Calculated properties

Compound	Case	Method	Remark	Back bonds broken per computational cell
initially bare Au(111), after adsorbing 6.9 O per nm²	0.87 nm² cell	r²SCAN+rVV10	a rebuilt layer, which a real surface needn't reach	10
Ge(110), each top Ge atom capped by one H, after adsorption of 4.4 H nm⁻²	1.36 nm² supercell	r²SCAN+rVV10	a rebuilt layer, which a real surface needn't reach	4
initially clean InP(110) after adsorption of 12.2 Br atoms per nm²	1.47 nm² supercell	r²SCAN+rVV10	a rebuilt layer, which a real surface needn't reach	21
Cl adsorbed on clean Ta(110), coverage 1.1 nm⁻²	0.92 nm² supercell	r²SCAN+rVV10	-	0
S adsorbed on clean Al(100), coverage 12.6 nm⁻²	1.27 nm² supercell	r²SCAN+rVV10	a rebuilt layer, which a real surface needn't reach	53